DFT results

Formula & Symmetry & System & Functional & Remark & Result \\
\hline
amorphous Na2Si2O5 & - & one He atom, at one cell's lowest site, centred 2.31 Å from the nearest atom of the undisturbed glass, closest contact He to Na 2.35 Å & rev-vdW-DF2 on r2SCAN+rVV10 geometries & not checked against measurements; a learned potential made the glass & incorporation energy E$_{inc}$ (free-gas reference, negative means bound) 0.05 eV \\
TaC & Fm$\bar{3}$m & He bound to the Ta vacancy, He coordinated by 6 C, vacancy formation energy included, He referenced to He gas and removed Ta to elemental Ta & RPBE on rescaled r2SCAN geometries & not checked against measurements & solution energy E$_{sol}$ excluding zero-point energy 4.51 eV; ZPE-corrected solution energy (ZPE from r2SCAN) 4.61 eV \\
IrSi & Pnma & Y on Si's site, rich limits set by the pure elements or spontaneous vacancies, ignoring other compounds & RPBE on r2SCAN geometries & not checked against measurements & dissolution energy of Y from bulk Y (Ir-rich) 0.32 eV; dissolution energy of Y from bulk Y (Si-rich) 1.65 eV \\
added Au atom in a-Zr$_{41}$Si$_{11}$N$_{48}$ & - & largest-void insertion with ionic relaxation, mean of the per-site values & PBEsol on r2SCAN geometries & not checked against measurements; a learned potential made the glass & solution energy with bulk gold as the reference state 0.31 eV \\
Mo$_{2}$C & Pbcn & scandium substitutional on molybdenum, Δμ$_{i}$ ≤ 0 and vacancy E$_{f}$ ≥ 0 as the only bounds on the rich limits, no limits from other compounds & optB86b-vdW on r2SCAN geometries & not checked against measurements & dissolution energy of Sc from bulk Sc (Mo-rich) -0.95 eV; dissolution energy of Sc from bulk Sc (C-rich) -1.23 eV \\
one Rh atom inserted into an a-C:H network containing 36% hydrogen & - & q = 0, ensemble mean over amorphous models, lowest-energy site in each & HSE06 on r2SCAN geometries & not checked against measurements; the glass is a bond-switching model; the glass settled further in some cells & E$_{sol}$ (ref. free Rh atom) -3.22 eV \\
interstitial Sn in phosphosilicate glass, one P to every eight Si & - & charge state q = +3, electron chemical potential at midgap, average over the cells' most stable sites & PBEsol on r2SCAN geometries & not checked against measurements; the glass is a bond-switching model; charge or spin leaves the guest in some cells & solution energy with bulk tin as the reference state 6.33 eV; E$_{sol}$ (ref. free Sn atom) 2.76 eV \\
Ru$_{2}$Al$_{3}$ & I4/mmm & osmium substitutional on ruthenium, Δμ$_{i}$ ≤ 0 and vacancy E$_{f}$ ≥ 0 as the only bounds on the rich limits, no limits from other compounds & RPBE on r2SCAN geometries & not checked against measurements & dissolution energy of Os from bulk Os (Ru-rich) 0.53 eV; dissolution energy of Os from bulk Os (Al-rich) -1.16 eV \\
Ta$_{5}$N$_{6}$ & P6$_{3}$/mcm & F bound to the Ta vacancy, energetically most favorable Ta site, F adjacent to 2 Ta and 4 N, including the cost of creating the vacancy, relative to gas-phase F$_{2}$ and elemental Ta & r2SCAN+rVV10 on rescaled r2SCAN geometries & not checked against measurements; the real crystal is probably full of vacancies, unlike this ideal one; a site further from the vacancy may bind it more & solution energy E$_{sol}$ excluding zero-point energy -0.43 eV; ZPE-corrected solution energy (ZPE from r2SCAN) -0.38 eV \\
RuSi & Pm$\bar{3}$m & tin substitutional on ruthenium & DFT (r2SCAN) & not checked against measurements; may not be converged with the cell's size & solution energy of Sn relative to bulk Sn and bulk Ru 6.35 eV \\
NiSi & Pnma & antimony substitutional on nickel, Δμ$_{i}$ ≤ 0 and vacancy E$_{f}$ ≥ 0 as the only bounds on the rich limits, no limits from other compounds & optB86b-vdW on r2SCAN geometries & not checked against measurements & dissolution energy of Sb from bulk Sb (Ni-rich) 4.94 eV; dissolution energy of Sb from bulk Sb (Si-rich) 3.96 eV \\
V$_{2}$AlC & P6$_{3}$/mmc & hafnium substitutional on aluminum & RPBE on r2SCAN geometries & not checked against measurements & solution energy of Hf relative to bulk Hf and bulk Al 0.93 eV \\
NbAl$_{3}$ & I4/mmm & titanium substitutional on aluminum, most favorable crystallographically distinct site & RPBE on r2SCAN geometries & not checked against measurements & solution energy of Ti relative to bulk Ti and bulk Al 0.49 eV \\
VN & P$\bar{6}$m2 & tin substitutional on nitrogen, Δμ$_{i}$ ≤ 0 and vacancy E$_{f}$ ≥ 0 as the only bounds on the rich limits, no limits from other compounds & DFT (r2SCAN) & not checked against measurements & dissolution energy of Sn from bulk Sn (V-rich) 10.24 eV; dissolution energy of Sn from bulk Sn (N-rich) 12.95 eV \\
RhAl & Pm$\bar{3}$m & vanadium substitutional on rhodium, Δμ$_{i}$ ≤ 0 and vacancy E$_{f}$ ≥ 0 as the only bounds on the rich limits, no limits from other compounds & PBEsol on r2SCAN geometries & not checked against measurements & dissolution energy of V from bulk V (Rh-rich) 2.23 eV; dissolution energy of V from bulk V (Al-rich) 0.29 eV \\
ZrSi$_{2}$ & Cmcm & oxygen interstitial, O absorbed from O$_{2}$ gas into its preferred site, coordinated to 1 Si and 1 Zr & r2SCAN+rVV10 on rescaled r2SCAN geometries & not checked against measurements & solution energy E$_{sol}$ excluding zero-point energy -1.52 eV; ZPE-corrected solution energy (ZPE from r2SCAN) -1.48 eV \\